{"formula": "Hf on Ga's site near the interface of amorphous HfO2 on amorphous InGaZnO4", "case": "2.9 Å into the amorphous InGaZnO4 from interface 1, at a site bonded to 4 O", "xc": "TASK", "remark": "one site in one model; shallow levels aren't counted", "stable charge across the gap of amorphous InGaZnO4 [e]": 1}
{"formula": "Sn on Ga's site near the interface of amorphous SiO2 on amorphous InGaZnO4 (model 2)", "case": "z = 3.9 Å into a-InGaZnO4 (z = 0 at interface 1), bonding neighbors: 4 O", "xc": "HSE06", "remark": "one site in one model; shallow levels aren't counted", "stable charge across the gap of amorphous InGaZnO4 [e]": 1}
{"formula": "Ta_Al defect near the interface between amorphous Al2O3 and the amorphous InGaZnO4 beneath it", "case": "z = 0.4 Å into a-Al2O3 (z = 0 at interface 2), bonding neighbors: 4 O", "xc": "HSE06", "remark": "one site in one model; shallow levels aren't counted; includes a wider rearrangement of the stack", "stable charge across the gap of amorphous InGaZnO4 [e]": 2}